Calculated properties

When MgAu [Pm3̄m] (cell parameters taken from LiAu) is calculated with PBE (remark: doubtful), the Fermi-surface average of v_F is 14.06 10⁵ m/s.

When Na₂LiAg₂F₅ [Imm2] (at a pressure of 9 GPa) is calculated with PBE, the cell parameter a is 3.032 Å, the b is 4.630 Å, the lattice parameter c is 16.80 Å, the density is 5.119 g/cm^3, the average nearest-neighbor distance ⟨d_NN⟩ is 2.179 Å and the shortest F nearest-neighbour distance is 1.946 Å.

When a two-dimensional (2D) nanosheet of SnBiInTe₄ (both in-plane lattice constants changed by +0.75%) is calculated with MACE-MPA-0 (machine-learned potential), the energy difference ΔE with respect to the unstrained lattice is 0.687 meV/atom and the mean normal membrane stress (tension positive) is 0.602 N/m.

When Ga₂BP₂Sb [P3m1] is calculated with PBE, the density is 4.531 g/cm^3, the average nearest-neighbor distance ⟨d_NN⟩ is 2.315 Å, the cell parameter a is 3.831 Å, the lattice parameter c is 9.628 Å and the mean B-site bond distance (CN = 4) is 2.281 Å.

When MnPtGa [F4̄3m] (cell parameters taken from MnPtSb) is calculated with PET-OMat-S (machine-learned potential), the softest optical mode frequency at q = 0 (negative if unstable) is 112.1 cm⁻¹.

We ran r2SCAN on ThCN [C2/m] ((100) plane strained biaxially by +2%) and found that its cell parameter a is 6.859 Å, its b is 4.051 Å, its lattice parameter c is 7.523 Å, its density is 8.200 g/cm^3, its average nearest-neighbor distance ⟨d_NN⟩ is 1.996 Å and its shortest C nearest-neighbour distance is 1.253 Å.

When HfSO₅ [Pnma] is calculated with SevenNet-l3i5 (machine-learned potential), the softest optical mode frequency at q = 0 (negative if unstable) is -51.23 cm⁻¹.

When Ta₂SeS [P6̄m2] is calculated with r²SCAN+D3(BJ)-ATM, the mean atomic volume is 16.2 Å³ per atom.

When a two-dimensional (2D) nanosheet of nickel chloride (both in-plane lattice constants changed by +2.4%) is calculated with PBEsol (remark: without LO-TO splitting), the maximum zone-center phonon frequency (no LO-TO splitting) is 260 cm⁻¹.

When zinc metastannate [P2/c] (under biaxial strain of -3% in the (001) plane, other dimensions fixed) is calculated with PBE, the softest optical mode frequency at q = 0 (negative if unstable) is 34.67 cm⁻¹.

We ran LDA on BN [Fmm2] and found that its ΔE relative to P6̄m2 is 2.30 meV/atom.

When Mg₃SSe₂ [Imm2] is calculated with LDA, the direction-averaged hole mass m_h (harmonic mean) is 0.904 m_e, the G_Hill is 17.51 GPa, the Hill Young's modulus E_H is 47.22 GPa, the Poisson's ratio (Hill) is 0.349 and the polycrystalline longitudinal elastic wave velocity v_l is 5.058 km/s.

When a two-dimensional (2D) nanosheet of titanium disulfide (cell parameters taken from TiSe₂) is calculated with PBEsol (remark: doubtful), the softest optical mode frequency at q = 0 (negative if unstable) is 93.59 cm⁻¹.

When Bi₂RuFeO₆ [R3] is calculated with SevenNet-0 (machine-learned potential), the bulk modulus is 85 GPa.

When Fe₂PtNi₉ [P4/mmm] (under biaxial strain of +3% in the (001) plane, other dimensions fixed) is calculated with PBEsol, the density of states N(E) averaged over approximately E_F ± 0.4 eV is 1.081 states/eV per atom, the degree of spin polarisation around E_F is -56.74 %, the largest local magnetic moment (spin contribution) is 2.910 μB, the energy difference ΔE with respect to the unstrained lattice is 27.06 meV/atom and the average in-plane stress (σ_xx + σ_yy)/2 (tensile > 0) is 12.77 GPa.

We ran mBJ on lead nickel tungstate [I4/m] and found that its largest local magnetic moment (spin contribution) is 1.804 μB.

We ran PET-OMat-S (machine-learned potential) on Cu₂Al₃ [R3̄m] and found that its mean atomic volume is 14.2 Å³ per atom.

We ran LDA on PtNi₃GeSi₃ [Pm] (uniaxially strained by +3% along [100]) and found that its mean atomic volume is 12.9 Å³ per atom.

When CoNiSi4 [P4/mmm] is calculated with PBE, the cell parameter a is 3.812 Å, the lattice parameter c is 5.367 Å, the density is 4.895 g/cm^3, the average nearest-neighbor distance ⟨d_NN⟩ is 2.322 Å, the shortest Ni nearest-neighbour distance is 2.344 Å and the longest Ni–neighbour distance in the first coordination sphere is 2.344 Å.

When Sr2HfTiO6 [Pmm2] (+3% biaxial strain in the (001) plane) is calculated with r2SCAN (remark: doubtful), the direction-averaged hole mass m_h (harmonic mean) is 1.458 m_e and the energy difference ΔE with respect to the unstrained lattice is 25.39 meV/atom.

We ran PBEsol+D3(BJ) on gallium nitride ((101̄0) plane strained biaxially by +2.4%) and found that its softest optical mode frequency at q = 0 (negative if unstable) is 130.6 cm⁻¹.

We ran LDA on TaSbBr [P3m1] (remark: doubtful) and found that its density of states N(E) averaged over approximately E_F ± 0.2 eV is 0.481 states/eV per atom.

We ran PBE+U on MnZnOS [P3m1] (ε = -2.25% along [0001], all other strain components zero) and found that its magnetic moment per atom is 1.25 Bohr magnetons per atom.

We ran r2SCAN on Y₂Mg₃Zn₅ [Amm2] and found that its calculated band-gap energy is 0.00 eV.